DFT results

crystal	space group	case	method	remark	result
Cu2WTe4	P-42m	at 600 K	r²SCAN+rVV10	-	cubic forces at classical thermal displacements percent of harmonic 26; four phonon percent of heat carrying phonons scattering 15; tunnelling percent of conductivity 4
F6 Ge1 Mg1	Fm-3m	hole transport	r²SCAN with spin–orbit coupling	-	Seebeck coefficient at 600 K (doping 1e+18 per cm³) 868 μV/K; Seebeck coefficient at 600 K (doping 1e+19 per cm³) 669 μV/K; Seebeck coefficient at 600 K (doping 1e+20 per cm³) 471 μV/K; Seebeck coefficient at 600 K (doping 1e+21 per cm³) 272 μV/K
Sr3Zn2P4	C2/m	-	DFT-r2SCAN	-	rms displacement along one axis at 298 K (Sr) 0.095 Å; rms displacement along one axis at 298 K (Zn) 0.098 Å; rms displacement along one axis at 298 K (P) 0.091 Å
Cu1 O1 Sc1 Se1	P4/nmm	-	DFT-r2SCAN	-	vibrational free energy (50 K) 43 meV/atom; vibrational free energy (100 K) 39 meV/atom; vibrational free energy (200 K) 22 meV/atom; vibrational free energy (298 K) -4 meV/atom; vibrational free energy (600 K) -126 meV/atom; vibrational free energy (1000 K) -344 meV/atom
Cu1 Pr1 S2	P21/c	-	DFT-HSE06	-	electronic permittivity 7.57; refractive index 2.75; birefringence 0.111; reflectance below the gap 0.218; electronic polarisability 13.3 Å³ per formula unit
BaCuTe2O7	Ama2	-	r²SCAN and HSE06	-	static permittivity 13.6
Sr3As2	Pnma	electrons	r²SCAN with spin–orbit coupling	-	highest power factor over relaxation time (with a coefficient of at least 100 microvolt per K, 300 K) 9.0 ×10¹⁰ W/(m K² s)
Ba2 F5 O8 Si2 Y3	Pba2	-	DFT-r2SCAN	-	largest longitudinal e 0.61 C/m²; largest longitudinal d 8.7 pC/N; largest shear d 9.5 pC/N; size of hydrostatic d 3.2 pC/N; largest longitudinal g 99.2 mV m/N; largest thickness coupling k2 3.8 %
Er2 O7 Si2	P21/c	T = 600 K	DFT-r2SCAN	-	lattice thermal conductivity 3.1 W/(m K); isotopically pure lattice thermal conductivity 3.1 W/(m K); lattice thermal conductivity in 100 nm grains 2.4 W/(m K); lattice thermal diffusivity 1.1 mm²/s; isochoric heat capacity 2.91 MJ/(m³ K); heat capacity weighted anharmonic linewidth percent of frequency 4.0
La1 O4 Sb1	P21/c	-	DFT-r2SCAN	-	rms displacement at 298 K (O, a) 0.099 Å; rms displacement at 298 K (O, b) 0.099 Å; rms displacement at 298 K (O, c) 0.091 Å
Ag1 As1 In2 Te2	I-4m2	hole transport	r²SCAN with spin–orbit coupling	The undoped crystal's own electrons and holes change the coefficient by 10 μV/K or more up to 10¹⁹ per cm³ at 300 K, up to 10¹⁹ at 600 K and up to 10²⁰ at 900 K, and the second set's often at heavier doping and lower temperature too. Those values, of which some even have their sign reversed, hang on the gap, and on giving electrons and holes the same relaxation time. r2SCAN usually makes a gap too narrow. HSE06 gives these bands a gap of 0.34 eV	Seebeck coefficient at 900 K (doping 1e+18 per cm³) -60 μV/K; Seebeck coefficient at 900 K (doping 1e+19 per cm³) 31 μV/K; Seebeck coefficient at 900 K (doping 1e+20 per cm³) 237 μV/K; Seebeck coefficient at 900 K (doping 1e+21 per cm³) 124 μV/K
CrTa2F12	P-1	-	r²SCAN+U+rVV10 and HSE06	-	highest polar longitudinal frequency 742 cm-1